DFT results

Formula & Case & Theory & Remark & Quadrupole coupling C_Q of ¹⁷O [MHz] \\
\hline
a-InGaO (In:Ga = 1:1) & O atom (bonded to 1 In and 2 Ga at 1.86 to 2.19 Å), defect-free, quenched sample 7 & HSE06 on r2SCAN geometries & such values missed their lab check; a learned potential made the glass & 6.61 \\